Task: estimate the LAK on r2SCAN geometries result for an O atom (bonded to 2 In and 2 Zn; 3.42 Å from the defect) at an O vacancy with one H 2.5 Å away (charge -1; as H on metal; the missing O was bonded to 1 In and 3 Zn; the metals nearest to the vacant site are In at 1.6 Å, Zn at 1.8 Å, Zn at 1.8 Å, Zn at 2.1 Å and In at 3.4 Å) in amorphous In-Zn oxide (In:Zn = 1:2) (remark: such values missed their lab check; a learned potential made the glass; it may ionize in a larger cell; metals trap two of the electrons, and in HSE06 such forms are almost never as stable as charge +1).
Answer: ¹⁷O quadrupolar coupling constant C_Q 1.98 MHz

Task: estimate the optB88-vdW//rev-vdW-DF2 result for the reaction Co(tmeda)Cl2* + H* → Co(tmeda)Cl* + HCl* on Co(0001) (tmeda: tetramethylethylenediamine) (remark: this method puts whole depositions too far uphill; a bond is so stretched that an adsorbate may be little more than its pieces; a pose with a barely broken bond is lower).
Answer: ΔE_rxn (species adsorbed separately) 1.73 eV

Task: estimate the DFT-HSE06 result for H_i point defect near the interface of a-La2O3 on a-SiO2 (1.8 Å inside a-La2O3 from interface 2, coordinated by 1 O (q = +1) or 3 La (q = -1)) (remark: one site in one model; a metastable level; the H stays a proton, with its electrons on the stack's own atoms; not converged with the cell's size; this method missed its lab check).
Answer: trap energy E_T − E_V for the 0/-1 transition, with respect to the a-La2O3 valence band 1.81 eV, E_C − E_t (0/-1, a-La2O3) 2.91 eV, trap energy E_T − E_V for the 0/-1 transition, with respect to the a-SiO2 valence band 3.95 eV and E_C − E_t (0/-1, a-SiO2) 3.53 eV

Q: What does HSE06 on r2SCAN geometries give for an In atom (bonded to 6 O; 3.38 Å from the defect) at an O vacancy holding two H (charge +2; as one H on metal and a hydroxyl; the missing O was bonded to 3 In and 1 Zn; nearest metals In at 2.0 Å, Zn at 2.3 Å, In at 2.4 Å, In at 2.8 Å and Zn at 2.8 Å) in amorphous In-Ga-Zn oxide (In:Ga:Zn = 2:1:3) (remark: such values missed their lab check, which had only other elements; a learned potential made the glass)?
A: The nuclear quadrupole interaction constant C_Q(¹¹⁵In) is -244 MHz.

Task: estimate the harmonic transition-state theory on rev-vdW-DF2 result for the step in which adsorbed RhCl(CO)2 and adsorbed B react to give adsorbed Rh(CO)2 and adsorbed BCl on Rh(100) (remark: this method missed its lab check on barriers).
Answer: log10 of the forward rate constant in s⁻¹ at 200 °C, per site at unit coverages 5.2, log10 of the forward rate constant in s⁻¹ at 300 °C, per site at unit coverages 6.5, log10 of the forward rate constant in s⁻¹ at 400 °C, per site at unit coverages 7.4 and log10(k_rev/s⁻¹) at 300 °C, per site at unit coverages 8.0

Task: estimate the ωB97M-V/C-PCM//B3LYP-D4 result for the acid-hydrolytic rupture of the Si–N linkage of Si(NH2)2(OH)-NHSiH3 (a molecular model of silicon nitride) by H3O⁺ in aqueous media (4 added explicit waters, c(etchant) = 1 mol/L, along the associative path) (remark: this method missed its lab check; in ωB97M-V/SMD it lies below a neighboring minimum, so is no barrier from that side).
Answer: ΔG(separated reactants → TS2) at 25 °C (H transfer) -15.9 kJ/mol and ΔG‡ of TS3 (step with 2 H transfers) with respect to the separated reactants at 25 °C -9.6 kJ/mol

Task: estimate the LC-ωPBE-D3(BJ)/SMD//B3LYP-D4 with no outer waters and a literature proton hydration energy result for the ionization of neutral Zr(HPO4)(H2PO4)(OH)(H2O)4 in water yielding the Zr(HPO4)2(OH)(H2O)2⁻ anion, H⁺ and 2 H2O (ligand, in any protonation state: phosphate) (remark: the same calculation in ωB97M-V/SMD missed its lab check; the method's mean absolute error on like measurements is 4.1 log units).
Answer: pKa value at 25 °C 0.2

Task: estimate the HISS result for the V_O-F_O complex in quartz (silica) (P3221, no. 154) (total spin moment of 1 μB in the 0 charge state and 0 μB in the -1 charge state, with a metastable structure in the -1 charge state) (remark: such values missed their lab check).
Answer: emission FWHM at 0 K for hole capture in charge state -1 0.68 eV

Q: What does r2SCAN+rVV10//rev-vdW-DF2 give for the reaction of adsorbed Al(CH3CH(CH2)CH3)2 with adsorbed CuI to Al(CH3CH(CH2)CH3)2I* + Cu* on η2 phase CuAl(001), Al/Cu-terminated, axes b < c < a (remark: the same calculation in rev-vdW-DF2 missed its lab check)?
A: The activation energy E_a (reference: reactants adsorbed separately) is 0.75 eV.

Q: What does DFT-r2SCAN give for the O_As-O_As complex in cubic aluminum arsenide (charge +2, C2v symmetry, local vibrational mode: the 6th highest of 10 found about its light atoms, in a phonon gap) (remark: its lab check passed, but had no case like this; further local modes may be missing)?
A: The harm. freq. is 310 cm-1 and the harmonic frequency with ¹⁸O replacing ¹⁶O at both O sites of the defect is 303 cm-1.

Task: estimate the DD-PBE0 on HSE06 geometries result for the O_i-Sc_Si complex in 4H-silicon carbide (4H polytype, charge +1, spin 1, on the quasi-cubic site of Si, about C1 symmetry, nucleus: Sc with 1 O at 2.03 Å and 5 C at 2.08 to 2.63 Å, part of the defect, 2.48 Å from the atom with the most spin) (remark: not checked against measurements; the ground state is unsure).
Answer: ⁴⁵Sc quadrupolar coupling constant C_Q 31.0 MHz

Q: What does HSE06 on r2SCAN geometries give for an O atom (neighbours Ga at 1.87 Å (which has 5 O), Ga at 1.90 Å (5 O), Ga at 2.09 Å (4 O), Ga at 2.11 Å (5 O); 2.28 Å from the defect) at an O vacancy holding one H (charge 0; as H on metal; the missing O was bonded to 3 Ga; nearest metals Ga at 1.6 Å, Ga at 1.8 Å, Ga at 2.3 Å, Ga at 3.3 Å and Ga at 3.7 Å) in non-crystalline Ga2O3 (remark: not checked against measurements; a learned potential made the glass; this form is never the stable one in HSE06)?
A: The isotropic hyperfine interaction constant of the ¹⁷O nucleus is -121 MHz, the smallest-magnitude ¹⁷O A-tensor principal component is -109 MHz, the intermediate-magnitude ¹⁷O A-tensor principal component is -110 MHz and the largest-magnitude principal value of the ¹⁷O hyperfine tensor is -145 MHz.